Calculated properties

I in place of one Si atom 5.4 Å below the Si-terminated C49-TiSi2(021) surface, axes a < c < b by rev-vdW-DF2 (remark: the real surface would probably be partly covered by its own adatoms) => perpendicular height of iodine measured from the outermost atoms of the clean surface -5.31 angstrom, shift of I from its lattice site 0.13 angstrom, minimum I–Ti interatomic distance 2.66 angstrom, minimum I–Si interatomic distance 2.73 angstrom, Bader charge on I -0.70 e, maximum host-atom displacement 0.72 angstrom
single iodine atom substituted into the ruthenium lattice 4.6 Å beneath the (10-10) face by rev-vdW-DF2 => perpendicular height of iodine measured from the outermost atoms of the clean surface -4.55 angstrom, shift of I from its lattice site 0.05 angstrom, minimum I–Ru interatomic distance 2.72 angstrom, Bader charge on I 0.12 e, maximum host-atom displacement 0.14 angstrom
I in place of one Ti atom 4.0 Å below the Al-terminated Al3Ti(110) surface, I relaxes off the site by rev-vdW-DF2 (remark: a host atom moved far off its site) => perpendicular height of iodine measured from the outermost atoms of the clean surface -2.70 angstrom, shift of I from its lattice site 1.32 angstrom, minimum I–Al interatomic distance 2.82 angstrom, minimum I–Ti interatomic distance 3.00 angstrom, Bader charge on I -1.09 e, maximum host-atom displacement 1.24 angstrom
single iodine atom substituted into the palladium lattice 4.5 Å beneath the (111) face by rev-vdW-DF2 => perpendicular height of iodine measured from the outermost atoms of the clean surface -4.40 angstrom, shift of I from its lattice site 0.11 angstrom, minimum I–Pd interatomic distance 2.78 angstrom, Bader charge on I 0.41 e, maximum host-atom displacement 0.12 angstrom
single iodine atom substituted into the copper lattice 3.7 Å beneath the (110) face by rev-vdW-DF2 => perpendicular height of iodine measured from the outermost atoms of the clean surface -3.53 angstrom, shift of I from its lattice site 0.21 angstrom, minimum I–Cu interatomic distance 2.64 angstrom, Bader charge on I -0.10 e, maximum host-atom displacement 0.41 angstrom
I in place of one Si atom in the top plane of the Ru/Si-terminated CsCl-type RuSi(110) surface, I relaxes off the site by rev-vdW-DF2 => perpendicular height of iodine measured from the outermost atoms of the clean surface 1.38 angstrom, shift of I from its lattice site 1.39 angstrom, minimum I–Ru interatomic distance 2.94 angstrom, minimum I–Si interatomic distance 3.27 angstrom, Bader charge on I -0.17 e, maximum host-atom displacement 0.17 angstrom
I in place of one Rh atom 1.8 Å below the Rh(100) surface by rev-vdW-DF2 (remark: metastable, as the impurity lies over 1 eV lower away from the site) => perpendicular height of iodine measured from the outermost atoms of the clean surface -1.17 angstrom, shift of I from its lattice site 0.66 angstrom, minimum I–Rh interatomic distance 2.54 angstrom, Bader charge on I 0.41 e, maximum host-atom displacement 0.32 angstrom
I in place of one Si atom in the top plane of the Co/Si-terminated CoSi(100) surface, I relaxes off the site by rev-vdW-DF2 => perpendicular height of iodine measured from the outermost atoms of the clean surface 1.39 angstrom, shift of I from its lattice site 1.67 angstrom, minimum I–Co interatomic distance 2.55 angstrom, Bader charge on I -0.21 e, maximum host-atom displacement 0.12 angstrom
I_Ru defect 4.3 Å beneath the Al-terminated (100) surface of RuAl by rev-vdW-DF2 => perpendicular height of iodine measured from the outermost atoms of the clean surface -4.35 angstrom, shift of I from its lattice site 0.05 angstrom, minimum I–Al interatomic distance 2.78 angstrom, minimum I–Ru interatomic distance 2.83 angstrom, Bader charge on I -0.67 e, maximum host-atom displacement 0.27 angstrom
one iodine atom incorporated on the nickel sublattice of NiAl at 4.2 Å below the Al/Ni-terminated (110) face by rev-vdW-DF2 => perpendicular height of iodine measured from the outermost atoms of the clean surface -3.92 angstrom, shift of I from its lattice site 0.24 angstrom, minimum I–Al interatomic distance 2.68 angstrom, minimum I–Ni interatomic distance 2.76 angstrom, Bader charge on I -1.12 e, maximum host-atom displacement 0.49 angstrom
single iodine atom substituted into the iridium lattice 2.2 Å beneath the (111) face by rev-vdW-DF2 => perpendicular height of iodine measured from the outermost atoms of the clean surface -1.87 angstrom, shift of I from its lattice site 0.31 angstrom, minimum I–Ir interatomic distance 2.66 angstrom, Bader charge on I 0.67 e, maximum host-atom displacement 0.22 angstrom
I_Pt defect 4.0 Å beneath the Si-terminated (011) surface of PtSi, indexed with b < a < c by rev-vdW-DF2 (remark: a whole plane shifted sideways, so it may depend on the slab's size; metastable, as a structure with a displaced host atom lies over 1 eV lower) => perpendicular height of iodine measured from the outermost atoms of the clean surface -4.01 angstrom, shift of I from its lattice site 0.59 angstrom, minimum I–Si interatomic distance 2.57 angstrom, minimum I–Pt interatomic distance 2.71 angstrom, Bader charge on I -0.15 e, maximum host-atom displacement 0.99 angstrom
I_Ta defect 0.8 Å beneath the Si-terminated (10-12) surface of TaSi2, I does not stay on-site when relaxed by rev-vdW-DF2 (remark: a host atom moved far off its site) => perpendicular height of iodine measured from the outermost atoms of the clean surface 0.98 angstrom, shift of I from its lattice site 2.11 angstrom, minimum I–Si interatomic distance 2.80 angstrom, minimum I–Ta interatomic distance 2.96 angstrom, Bader charge on I -0.32 e, maximum host-atom displacement 1.33 angstrom
I in place of one W atom 4.6 Å below the W(100) surface by rev-vdW-DF2 => perpendicular height of iodine measured from the outermost atoms of the clean surface -4.59 angstrom, shift of I from its lattice site 0.05 angstrom, minimum I–W interatomic distance 2.76 angstrom, Bader charge on I -0.42 e, maximum host-atom displacement 0.09 angstrom